First-principles data

Q: What does r²SCAN molecular dynamics give for the recoil ejection of S from the surface of bare zinc-blende ZnS(110) (kick along the outward normal to the S atom, which has 4 S-Zn bonds to the surface and lies 2.05 Å below the highest atom, 1.22 nm² cell at 0 K, one trajectory after a recoil of 10.14 eV)?
A: The greatest force pulling the S back is 4.42 eV/Å, the rise of the S at the greatest force is 0.80 Å, the angle of its flight from the normal (as the S comes clear) is 22 degrees, the kinetic energy of its lateral motion (as the S comes clear) is 0.14 eV, the kinetic energy of the slab (as the S comes clear) is 0.79 eV and the largest displacement in the slab (as the S comes clear) is 1.26 Å.